hexagonal Al3Hf2Os (P63/mmc, hexagonal); r2SCAN+SOC; D(E) averaged from about 0.4 eV below to about 0.4 eV above EF 0.562 states/eV per atom
trigonal Hf4Se7Te (P3m1, trigonal), (0001) plane strained biaxially by -4.5%, remaining dimensions unchanged; TASK; D(E) averaged from about 0.4 eV below to about 0.4 eV above EF 0.129 states/eV per atom
orthorhombic BeCu2Se4Sn (Aem2, orthorhombic); PBEsol (remark: doubtful: it relaxed to a cell whose proportions differ from the given one's by over 8%); D(E) averaged from about 0.4 eV below to about 0.4 eV above EF 0.269 states/eV per atom; ΔE relative to the I-4 configuration 61.07 meV atom⁻¹
tetragonal BiO4S8Sc7 (I4mm, tetragonal); PBEsol (remark: doubtful: the average over energy may be far from the value at the Fermi level itself, and can even change the other way); D(E) averaged from about 0.4 eV below to about 0.4 eV above EF 0.159 states/eV per atom